r²SCANh predicts that WBa₂TeO₈ [I4̄] (remark: doubtful: it includes the strain energy of another functional's geometry) has a ΔH_mix relative to BaWO₄ (I41/a) and BaTeO₄ (I41/a) of 0.284 meV per atom.